Formula & Space group & System & Method & Mean transverse strain [%] \\
\hline
ZnSnAsSb & R3m & -2% uniaxial deformation along [1-100] & DFT (PBEsol) & 0.544 \\
strontium tin oxide & R-3 & -3% uniaxial deformation along [0001] & DFT (PBEsol) & 0.624 \\
Mn3Pt & P6_3/mmc & +4.5% uniaxial deformation along [1-100] & DFT-LDA & -1.107 \\
TiReGe & P-62m & -1% uniaxial deformation along [11-20] & r2SCAN meta-GGA & 0.331 \\
CdHgSSe & P3m1 & +1.5% uniaxial deformation along [11-20] & DFT (PBE) & -0.538 \\
Ti2NbTa2C5 & R3m & -2.25% uniaxial strain along [0001] & r2SCAN meta-GGA & 0.528 \\
CuPt-ordered GaAlAs2 & R3m & -4.5% uniaxial strain along [0001] & DFT (PBEsol) & 1.033 \\
WMo3S4Se4 & P3m1 & +3% uniaxial deformation along [11-20] & PBE+D3(BJ) & -0.562 \\
Cs2HF & R-3m & +2.4% uniaxial deformation along [0001] & DFT (PBE) & -0.650 \\
MoSi4C5 & P3m1 & +2.4% uniaxial deformation along [11-20] & DFT (PBEsol) & -0.507 \\
Al2NP & R3m & -1.5% uniaxial deformation along [0001] & DFT (PBE) & 0.344 \\
NiAl3 & R-3m & +0.75% uniaxial strain along [0001] & DFT (PBE) & -0.261 \\